DFT results

K4PaNp3O12 (C2/m, no. 12); r2SCAN shifted to the HSE06 gap; refractive index at 589 nm (along b): 2.01; refractive index at 589 nm (nearly perpendicular to the bc plane): 2.02; refractive index at 589 nm (at 3° from c): 2.12